{"formula": "wurtzite silicon carbide", "xc": "GGA-PBEsol", "calculated smallest direct gap [eV]": 3.838, "experiment": "SiC (3C, F-43m): smallest direct gap = 6.0 eV (298 K)"}
{"formula": "Mg4ReN4", "sg": "P-43m", "xc": "LDA", "magnetic moment [μB per atom]": 0.01}
{"formula": "AuGaSeTe", "sg": "R3m", "xc": "LDA", "density of states within about 0.2 eV of the Fermi level [states/eV per atom]": 0.683, "mean Fermi velocity [10⁵ m/s]": 4.156}
{"formula": "HfZrI8", "sg": "P2", "xc": "SevenNet-0+D3(BJ) (machine-learned potential)", "formation energy [eV per atom]": -1.27}